triclinic V3Fe3Sn4 (P1, #1)
functional: r²SCAN
computed electronic band gap: 0.00 eV

MnSnO3 (R3c)
functional: r²SCAN
computed electronic band gap: 0.56 eV